Task: estimate the DFT-r2SCAN result for Mo₆GaGe in Pm3̄.
Answer: interband ε2 (3 eV) 25 and interband ε2 (5 eV) 12

Task: estimate the r²SCAN+U shifted to the HSE06 gap result for Rb₂MnCl₂F₂ in I4/mmm.
Answer: onset of direct absorption at 1 per μm 6.15 eV, calculated onset above band gap 0.52 eV, onset of direct absorption at 10 per μm 7.15 eV, direct absorption at 589 nm 0.00 per μm and efficiency of an ideal solar cell 0.5 μm thick by direct absorption 0.0 %